Ni<sub>3</sub>Sn (P6<sub>3</sub>/mmc, hexagonal), (0001) surface plane, film thickness 4.3 Å / DFT (PBE) / surface formation energy 1.32 J/m2